Simulation summary

At the r²SCAN+rVV10 shifted to the HSE06 gap level, Cl$_{6}$CsPuZn [P312, No. 149] shows a refractive index at long wavelengths of 1.62, an electronic permittivity of 2.61, a refractive index at 589 nm of 1.63, a birefringence at long wavelengths of 0.026, a birefringence at 589 nm of 0.029 and a Abbe number of 51.
At the r²SCAN+rVV10 shifted to the HSE06 gap level, C$_{10}$H$_{10}$CrO$_{5}$S [P$\bar{1}$, No. 2] shows a refractive index at long wavelengths of 1.88, an electronic permittivity of 3.55, a refractive index at 589 nm of 1.98, a birefringence at long wavelengths of 0.142, a birefringence at 589 nm of 0.209 and a Abbe number of 11.
According to r²SCAN+U shifted to the HSE06 gap, A-phase O$_{2}$V [P4/ncc, No. 130] has a refractive index at long wavelengths of 2.38, an electronic permittivity of 5.65, a refractive index at 589 nm of 2.54, a birefringence at long wavelengths of 0.316, a birefringence at 589 nm of 0.408 and an onset of direct absorption at 1 per μm of 2.57 eV. As measured, O2V (P21/c) has a refractive index of 2.76 (at 3400 nm) and an electronic permittivity of 9.7.
At the r²SCAN+U+rVV10 shifted to the HSE06 gap level, AgCl$_{4}$CoTl [I$\bar{4}$, No. 82] shows a refractive index at long wavelengths of 1.84, an electronic permittivity of 3.37, a refractive index at 589 nm of 1.88, a birefringence at long wavelengths of 0.099, a birefringence at 589 nm of 0.110 and a Abbe number of 26.
According to r²SCAN shifted to the HSE06 gap, B$_{2}$Na$_{2}$O$_{10}$TeYb$_{2}$ [P2$_{1}$/c, No. 14] has a refractive index at long wavelengths of 1.69, an electronic permittivity of 2.85, a refractive index at 589 nm of 1.70, a birefringence at long wavelengths of 0.026, a birefringence at 589 nm of 0.028 and a Abbe number of 69.
At the r²SCAN+rVV10 shifted to the HSE06 gap level, RaMg2As2 [P-3m1] shows a refractive index at long wavelengths of 2.83, an electronic permittivity of 8.02, a refractive index at 589 nm of 3.48, a birefringence at long wavelengths of 0.085, a birefringence at 589 nm of 0.219 and an onset of direct absorption at 1 per μm of 1.93 eV.
At the r²SCAN shifted to the HSE06 gap level, O$_{9}$Rh$_{2}$Se$_{3}$ [P6$_{3}$/m, No. 176] shows a refractive index at long wavelengths of 2.19, an electronic permittivity of 4.80, a refractive index at 589 nm of 2.30, a birefringence at long wavelengths of 0.260, a birefringence at 589 nm of 0.308 and a Abbe number of 14.
At the r²SCAN+rVV10 shifted to the HSE06 gap level, CsGdMnS$_{3}$ [Cmcm, No. 63] shows a refractive index at long wavelengths of 2.16, an electronic permittivity of 4.68, a refractive index at 589 nm of 2.27, a birefringence at long wavelengths of 0.167, a birefringence at 589 nm of 0.221 and a Abbe number of 14.
At the r²SCAN shifted to the HSE06 gap level, AsNbO$_{4}$ [P2$_{1}$, No. 4] shows a refractive index at long wavelengths of 1.98, an electronic permittivity of 3.90, a refractive index at 589 nm of 2.04, a birefringence at long wavelengths of 0.117, a birefringence at 589 nm of 0.137 and a Abbe number of 22.
At the r²SCAN shifted to the HSE06 gap level, F$_{6}$RbTlZn [P312, No. 149] shows a refractive index at long wavelengths of 1.46, an electronic permittivity of 2.12, a refractive index at 589 nm of 1.47, a birefringence at long wavelengths of 0.027, a birefringence at 589 nm of 0.029 and a Abbe number of 57.
At the r²SCAN shifted to the HSE06 gap level, AmGeO [R$\bar{3}$m, No. 166] shows a refractive index at long wavelengths of 3.61, an electronic permittivity of 13.1, a refractive index at 589 nm of 3.16, a birefringence at long wavelengths of 0.477, a birefringence at 589 nm of 0.464 and an onset of direct absorption at 1 per μm of 1.52 eV.
At the r²SCAN+U shifted to the HSE06 gap level, Cu2CoFe3(PO4)6 [R3] shows a refractive index at long wavelengths of 2.72, an electronic permittivity of 7.38, a refractive index at 589 nm of 1.37, a birefringence at long wavelengths of 0.208, a birefringence at 589 nm of 0.159 and an onset of direct absorption at 1 per μm of 1.10 eV.
At the r²SCAN+rVV10 shifted to the HSE06 gap level, K$_{2}$S$_{3}$Th [C2/m, No. 12] shows a refractive index at long wavelengths of 2.09, an electronic permittivity of 4.37, a refractive index at 589 nm of 2.18, a birefringence at long wavelengths of 0.079, a birefringence at 589 nm of 0.097 and a Abbe number of 17.
At the r²SCAN+rVV10 shifted to the HSE06 gap level, Cl$_{3}$EuTl [Cmcm, No. 63] shows a refractive index at long wavelengths of 1.86, an electronic permittivity of 3.48, a refractive index at 589 nm of 1.93, a birefringence at long wavelengths of 0.042, a birefringence at 589 nm of 0.069 and an onset of direct absorption at 1 per μm of 2.57 eV.
According to r²SCAN+U shifted to the HSE06 gap, BaCo$_{2}$O$_{11}$Sn$_{4}$ [C2/c, No. 15] has a refractive index at long wavelengths of 1.97, an electronic permittivity of 3.90, a refractive index at 589 nm of 2.02, a birefringence at long wavelengths of 0.055, a birefringence at 589 nm of 0.059 and an onset of direct absorption at 1 per μm of 3.71 eV.
According to r²SCAN shifted to the HSE06 gap, Ba$_{2}$EuO$_{6}$Pu [P2$_{1}$/c, No. 14] has a refractive index at long wavelengths of 2.04, an electronic permittivity of 4.15, a refractive index at 589 nm of 2.11, a birefringence at long wavelengths of 0.053, a birefringence at 589 nm of 0.084 and a Abbe number of 13.
At the r²SCAN shifted to the HSE06 gap level, LiDyP4O12 [C2/c] shows a refractive index at long wavelengths of 1.61, an electronic permittivity of 2.58, a refractive index at 589 nm of 1.62, a birefringence at long wavelengths of 0.028, a birefringence at 589 nm of 0.029 and a Abbe number of 82.
At the r²SCAN+rVV10 shifted to the HSE06 gap level, Cs$_{5}$HI$_{4}$ [I4, No. 79] shows a refractive index at long wavelengths of 1.69, an electronic permittivity of 2.86, a refractive index at 589 nm of 1.73, a birefringence at long wavelengths of 0.001, a birefringence at 589 nm of 0.002 and a Abbe number of 25.
At the r²SCAN shifted to the HSE06 gap level, Ca14Zn4Al12O35 [F23] shows a refractive index at long wavelengths of 3.24, an electronic permittivity of 10.5, a refractive index at 589 nm of 1.52, an onset of direct absorption at 1 per μm of 0.60 eV, a calculated onset above band gap of 0.20 eV and an onset of direct absorption at 10 per μm of 0.60 eV.
According to r²SCAN+rVV10 shifted to the HSE06 gap, H$_{2}$I$_{3}$Sc [P6$_{3}$/mmc, No. 194] has a refractive index at long wavelengths of 2.02, an electronic permittivity of 4.06, a refractive index at 589 nm of 2.18, a birefringence at long wavelengths of 0.137, a birefringence at 589 nm of 0.239 and an onset of direct absorption at 1 per μm of 2.54 eV.
At the r²SCAN+rVV10 shifted to the HSE06 gap level, F$_{4}$Rh [Cmmm, No. 65] shows a refractive index at long wavelengths of 1.94, an electronic permittivity of 3.76, a refractive index at 589 nm of 2.10, a birefringence at long wavelengths of 0.443, a birefringence at 589 nm of 0.485 and an onset of direct absorption at 1 per μm of 2.46 eV.
According to r²SCAN+rVV10 shifted to the HSE06 gap, LiCmTe$_{2}$ [R$\bar{3}$m, No. 166] has a refractive index at long wavelengths of 2.86, an electronic permittivity of 8.18, a refractive index at 589 nm of 3.44, a birefringence at long wavelengths of 0.167, a birefringence at 589 nm of 0.500 and an onset of direct absorption at 1 per μm of 1.94 eV.
According to r²SCAN+rVV10 shifted to the HSE06 gap, RbAgRuCl6 [C2] has a refractive index at long wavelengths of 2.20, an electronic permittivity of 4.84, a refractive index at 589 nm of 1.96, a birefringence at long wavelengths of 0.365, a birefringence at 589 nm of 0.200 and an onset of direct absorption at 1 per μm of 1.47 eV.
At the r²SCAN shifted to the HSE06 gap level, Ba$_{3}$O$_{7}$Ti$_{2}$ [I4/mmm, No. 139] shows a refractive index at long wavelengths of 2.18, an electronic permittivity of 4.76, a refractive index at 589 nm of 2.26, a birefringence at long wavelengths of 0.041, a birefringence at 589 nm of 0.043 and a Abbe number of 20.
According to r²SCAN+rVV10 shifted to the HSE06 gap, BaBr$_{6}$Cs$_{2}$Li$_{2}$ [C2/m, No. 12] has a refractive index at long wavelengths of 1.65, an electronic permittivity of 2.72, a refractive index at 589 nm of 1.67, a birefringence at long wavelengths of 0.021, a birefringence at 589 nm of 0.023 and a Abbe number of 36.
At the r²SCAN shifted to the HSE06 gap level, AgAuK$_{2}$O$_{4}$ [Amm2, No. 38] shows a refractive index at long wavelengths of 1.96, an electronic permittivity of 3.85, a refractive index at 589 nm of 2.06, a birefringence at long wavelengths of 0.596, a birefringence at 589 nm of 0.706 and an onset of direct absorption at 1 per μm of 3.02 eV.
According to r²SCAN+U+rVV10 shifted to the HSE06 gap, Br$_{8}$Mn$_{3}$Na$_{2}$ [R$\bar{3}$m, No. 166] has a refractive index at long wavelengths of 1.84, an electronic permittivity of 3.38, a refractive index at 589 nm of 1.88, a birefringence at long wavelengths of 0.013, a birefringence at 589 nm of 0.014 and a Abbe number of 31.
At the r²SCAN shifted to the HSE06 gap with spin–orbit coupling level, Bi$_{2}$Fr$_{4}$Hg [R$\bar{3}$m, No. 166] shows a refractive index at long wavelengths of 2.69, an electronic permittivity of 7.24, a refractive index at 589 nm of 3.21, a birefringence at long wavelengths of 0.586, a birefringence at 589 nm of 1.260 and an onset of direct absorption at 1 per μm of 1.08 eV.
At the r²SCAN+U shifted to the HSE06 gap level, Li4FeNbTe2O12 [P1] shows a refractive index at long wavelengths of 2.06, an electronic permittivity of 4.26, a refractive index at 589 nm of 2.13, a birefringence at long wavelengths of 0.032, a birefringence at 589 nm of 0.039 and a Abbe number of 21.
According to r²SCAN+U shifted to the HSE06 gap, BeFe$_{2}$O$_{6}$Pa [P1, No. 1] has a refractive index at long wavelengths of 2.21, an electronic permittivity of 4.89, a refractive index at 589 nm of 2.43, a birefringence at long wavelengths of 0.194, a birefringence at 589 nm of 0.432 and an onset of direct absorption at 1 per μm of 1.92 eV.
According to r²SCAN shifted to the HSE06 gap, HfO$_{5}$Y$_{2}$ [P2$_{1}$/c, No. 14] has a refractive index at long wavelengths of 1.98, an electronic permittivity of 3.91, a refractive index at 589 nm of 2.01, a birefringence at long wavelengths of 0.031, a birefringence at 589 nm of 0.033 and a Abbe number of 46.
At the r²SCAN shifted to the HSE06 gap level, Ca4CeN4 [C2/m] shows a refractive index at long wavelengths of 2.65, an electronic permittivity of 7.02, a refractive index at 589 nm of 2.85, a birefringence at long wavelengths of 0.168, a birefringence at 589 nm of 0.251 and an onset of direct absorption at 1 per μm of 1.52 eV.